First-principles data

Q: What does DFT (LDA) give for LiSbO2 (No. 99) (under uniaxial strain of +0.8% in the [110] direction)?
A: The strain energy is 0.540 meV per atom and the tension-positive uniaxial stress is 1.447 GPa.

Task: estimate the optB88-vdW result for TaReS4 (P-6m2).
Answer: bulk elastic modulus 59 GPa

Q: What does DFT-PBE give for MnCoP (Pnma) (-1.5% biaxial strain in the (001) plane)?
A: The density of states within about 0.4 eV of the Fermi energy is 0.504 states/eV per atom, the spin polarisation in the vicinity of the Fermi level is -18.30 %, the largest local magnetic moment (spin contribution) is 2.665 μ_B and the direction-averaged in-plane stress σ_ip (positive for tension) is -5.485 GPa.

Task: estimate the DFT (LDA) result for Ni4SiGe3 (No. 11).
Answer: E_form -0.4 eV atom⁻¹

Task: estimate the DFT-r2SCAN result for HfZrO4 (P-4m2).
Answer: average volume per atom 11 Å3/atom

Task: estimate the DFT-PBE result for an atomically thin sheet of ZnHgBr4 (strained +3.6% along both in-plane axes).
Answer: strain energy 13.82 meV per atom and mean in-plane 2D stress (positive = tensile) 1.257 N/m

Q: What does DFT (LDA) give for Cs2O (No. 166) (-3% biaxial strain in (0001), no Poisson relaxation) (remark: doubtful: it relaxed to a cell whose proportions differ from the given one's by over 8%)?
A: The strain energy is 8.964 meV per atom and the direction-averaged in-plane stress σ_ip (positive for tension) is -1.744 GPa.

Task: estimate the DFT-PBEsol result for a sheet of TiSnTaSe6.
Answer: E_form -0.7 eV atom⁻¹